Calculated properties

Compound & Space group & System & Method & Remark & Maximum zone-center phonon frequency (no LO-TO splitting) [1/cm] \\
\hline
Mn-Pt compound Mn$_3$Pt$_2$ & #123 & +1% uniaxial strain along [100] & DFT (PBEsol) & not the ground state; doubtful; without LO-TO splitting & 263 \\
barium nickel trioxide & #186 & +1.5% uniaxial strain along [11-20] & r2SCAN meta-GGA & doubtful; without LO-TO splitting & 646 \\
nickel indium carbide (Ni$_6$In$_2$C) & #225 & - & PET-OMat-S (machine-learned potential) & without LO-TO splitting & 596 \\
RbK2ReO4 & I-4 & at p = 10 GPa & r2SCAN meta-GGA & without LO-TO splitting & 905 \\
Rh-Sn compound RhSn & #194 & - & DFT-LDA & without LO-TO splitting & 215 \\
barium copper platinum germanide (Ba$_2$CuPtGe$_6$) & #38 & - & MACE-MPA-0 (machine-learned potential) & without LO-TO splitting & 187 \\
zinc-blende magnesium selenide & #216 & +2.4% biaxial strain in the (111) plane, other dimensions held & r2SCAN meta-GGA & without LO-TO splitting & 256 \\
trimagnesium dinitride & #167 & at 16 GPa & r2SCAN meta-GGA & without LO-TO splitting & 677 \\
CuPt-type In$_{0.5}$Al$_{0.5}$P & - & -1% biaxial strain in the (0001) plane & r2SCAN meta-GGA & without LO-TO splitting & 426 \\
titanium platinum germanide (TiPt$_2$Ge$_3$) & #6 & - & DFT (PBEsol) & without LO-TO splitting & 309 \\
gold chromium oxide (Au$_2$CrO$_2$) & #164 & +1% biaxial strain in the (0001) plane, other dimensions held & DFT (PBEsol) & without LO-TO splitting & 542 \\
scandium gold antimonide (ScAu$_2$Sb) & #139 & - & DFT (PBEsol) & without LO-TO splitting & 224 \\